Computed values

When Pb2K2Te2S (C2/m, #12) is calculated with r2SCAN+rVV10, the electron band mass is 0.44 m_0.

When Mg3Sr2F10 (C2/m, #12) is calculated with r²SCAN, the electron band mass is 0.52 m_0.

We ran r²SCAN on AsP2O7 (P1, #1) and found that its electron band mass is 4.70 m_0.

We ran r2SCAN+rVV10 on C7H7CaNO6 (C2/c, #15) and found that its electron band mass is 5.10 m_0.